First-principles data

According to r2SCAN, the barium cadmium telluride BaCd3Te4 (P4/mmm, tetragonal) has an energy of formation of -0.71 eV per atom.